Computed values

[hybrid DFT (HSE06)] tetragonal barium palladium hydride Ba2PdH4 (space group No. 139), in the Ca2PdH4 lattice: computed band gap = 1.57 eV
[hybrid DFT (HSE06)] rhombohedral Pt-Ni-Al compound Pt2NiAl3 (space group No. 160), +1% biaxial strain parallel to (11-20): computed band gap = 0.00 eV
[HISS+SOC] tetragonal lanthanum palladium zinc germanide LaPdZnGe2 (space group No. 119): computed band gap = 0.00 eV
[TASK] monoclinic calcium magnesium selenide CaMg5Se6 (space group No. 12), -0.5% biaxial strain parallel to (100): computed band gap = 4.43 eV
[hybrid DFT (HSE06)] AuP2 (space group P21/c): computed band gap = 0.55 eV
[DFT (PBEsol)] orthorhombic cesium silver fluoride Cs3AgF4 (space group No. 71): computed band gap = 2.20 eV
[B1WC] cubic BaSiCl6 (space group No. 225): computed band gap = 4.29 eV
[rVV10] Y2In2Se5S (space group Cm): computed band gap = 0.36 eV
[hybrid DFT (HSE06)] rhombohedral Ba-Ag-Al compound BaAg2Al (space group No. 166), in the BaCu2Al lattice: computed band gap = 0.00 eV
[DFT (PBEsol)] monoclinic AuCsTe2Se (space group No. 15): computed band gap = 0.37 eV
[evGW@r2SCAN] rhombohedral Ta2BaAs2O11 (space group No. 166), +2.4% biaxial strain parallel to (11-20): computed band gap = 5.53 eV
[DFT (LDA)] monoclinic yttrium scandium nitride YScN2 (space group No. 12): computed band gap = 0.00 eV